First-principles data

[hybrid DFT (HSE06)] NiPt (space group P3m1), (11-20) surface, 4.0 Å film: magnetic moment = 0.8 μB/atom
[HSE06+D3(BJ)] ZrTaNbMoS8 (space group Pmm2): magnetic moment = 0.1 μB/atom